Crystal	Case	Method	Remark	Result
Be-substituted polar orthorhombic ZrO2 with Be on 9.38% of cation sites and 4.69% of the O sites vacant to compensate it	fully relaxed, one Zr29Be3O61 special quasirandom structure (SQS), single-domain, x_1 along the long axis and x_3 along P, with P referenced to fluorite	r2SCAN	not checked against measurements; a more distorted form of the stress-free polar phase is lower	elastic constant C44 64 GPa; elastic constant C55 64 GPa; elastic constant C66 81 GPa
gaseous RuCpI(CO)2	-	ωB97X-D3(BJ)	-	dipole moment 5.83 D